the Sr₃Au₂Ga₄ (110) surface (C2/m, No. 12) (8.3 Å thick) was studied in DFT-HSE06, where its electronic density of states near the Fermi level (within about 0.2 eV) equals 0.482 states/eV per atom.
Within DFT-HSE06, a (0001) thin film of TaRh₃ (ca. 11 Å thick, outermost rhodium exchanged for nickel) is found to have an electronic density of states near the Fermi level (within about 0.2 eV) of 0.478 states/eV per atom.
Within r2SCAN+SOC, Hf₆ZnSn₂ (P-62m, No. 189) is found to have an electronic density of states near the Fermi level (within about 0.2 eV) of 0.704 states/eV per atom.
Within BEEF-vdW, the Cu₆Al (10-11) surface (R-3m, No. 166) (11.2 Å thick) is found to have an electronic density of states near the Fermi level (within about 0.2 eV) of 0.330 states/eV per atom.
the Y₅Bi₄Se (100) surface (I4/m, No. 87) (19.4 Å thick) was studied in DFT-r2SCAN (remark: doubtful), where its electronic density of states near the Fermi level (within about 0.2 eV) equals 0.304 states/eV per atom.
The (001) surface of LiRuO3 (Pnma) (10.0 Å film) was studied in r2SCAN+D3(BJ)-ATM, where its electronic density of states near the Fermi level (within about 0.2 eV) equals 0.464 states/eV per atom.
The (100) surface of Pt4Ni3Sn (I4/mmm) (9.7 Å film) was studied in AM05, where its electronic density of states near the Fermi level (within about 0.2 eV) equals 1.347 states/eV per atom, its spin polarization near EF equals -46.52 % and its maximum local spin moment equals 0.691 μ_B.
Within DFT-HSE06, the Ti₃Co₂Al₃ (10-10) surface (P-62m, No. 189) (17.4 Å thick) is found to have an electronic density of states near the Fermi level (within about 0.2 eV) of 0.436 states/eV per atom.